[DFT-r2SCAN] Ta2Mn2Fe2Si5 (Ibam): calculated density = 8.52 g/cm³, decomposition energy ΔEd (compound minus competing phases) = 35 meV atom⁻¹, cohesive energy = 5.42 eV atom⁻¹, density of states at the Fermi level = 0.42 per eV per atom
[DFT-r2SCAN] AuHfO₃ (Pmmm, #47): calculated density = 9.66 g/cm³, cohesive energy = 5.90 eV atom⁻¹, density of states at the Fermi level = 0.177 per eV per atom
[DFT-r2SCAN] MoMn₂C₂ (Cmcm, #63): calculated density = 7.35 g/cm³, decomposition energy ΔEd (compound minus competing phases) = 164 meV atom⁻¹, cohesive energy = 5.41 eV atom⁻¹, density of states at the Fermi level = 0.31 per eV per atom
[DFT-r2SCAN] Cu3GeO5 (P2/c): calculated density = 5.57 g/cm³, decomposition energy ΔEd (compound minus competing phases) = 81 meV atom⁻¹, cohesive energy = 4.35 eV atom⁻¹
[DFT-r2SCAN] WMo₂N₆ (Pm, #6): calculated density = 7.33 g/cm³, decomposition energy ΔEd (compound minus competing phases) = 67 meV atom⁻¹, cohesive energy = 5.71 eV atom⁻¹, density of states at the Fermi level = 0.05 per eV per atom
[DFT-r2SCAN] MgMnN2 (Pna21), no spin: calculated density = 4.00 g/cm³, cohesive energy = 4.12 eV atom⁻¹, density of states at the Fermi level = 0.521 per eV per atom
[r²SCAN+rVV10] YBiIrSe₅ (P2₁/m, #11): calculated density = 7.22 g/cm³, decomposition energy ΔEd (compound minus competing phases) = 54 meV atom⁻¹, cohesive energy = 4.42 eV atom⁻¹
[r²SCAN+rVV10] Mg₅CBi₂ (Pnma, #62): calculated density = 5.21 g/cm³, decomposition energy ΔEd (compound minus competing phases) = 78 meV atom⁻¹, cohesive energy = 2.85 eV atom⁻¹, density of states at the Fermi level = 0.09 per eV per atom
[DFT-r2SCAN] Al3Si (Cmmm): calculated density = 2.56 g/cm³, decomposition energy ΔEd (compound minus competing phases) = 61 meV atom⁻¹, cohesive energy = 3.80 eV atom⁻¹, density of states at the Fermi level = 0.29 per eV per atom
[DFT-r2SCAN] Tc7SiO24 (Pm-3m): calculated density = 4.50 g/cm³, decomposition energy ΔEd (compound minus competing phases) = 130 meV atom⁻¹, cohesive energy = 5.08 eV atom⁻¹, density of states at the Fermi level = 0.22 per eV per atom
[r²SCAN+U] CaTiP2O6 (P-1): calculated density = 3.21 g/cm³, decomposition energy ΔEd (compound minus competing phases) = 86 meV atom⁻¹
[DFT (LDA)] PtSe (R-3m, #166): calculated density = 12.12 g/cm³, decomposition energy ΔEd (compound minus competing phases) = 51 meV atom⁻¹, density of states at the Fermi level = 0.53 per eV per atom
[r²SCAN+rVV10] HgGaF5 (C2/c): calculated density = 6.49 g/cm³, decomposition energy ΔEd (compound minus competing phases) = 41 meV atom⁻¹, cohesive energy = 3.53 eV atom⁻¹
[DFT-r2SCAN] AgCu₃Ni₂Ge₂S₈ (P2, #3): calculated density = 4.55 g/cm³, cohesive energy = 3.84 eV atom⁻¹, density of states at the Fermi level = 0.102 per eV per atom
[DFT-HSE06] TiSi₇C₈ (P3m1, #156): calculated density = 3.33 g/cm³, decomposition energy ΔEd (compound minus competing phases) = 151 meV atom⁻¹
[DFT-r2SCAN] RaBaSiO₄ (Pnma, #62): calculated density = 6.55 g/cm³, decomposition energy ΔEd (compound minus competing phases) = -10 meV atom⁻¹, cohesive energy = 6.01 eV atom⁻¹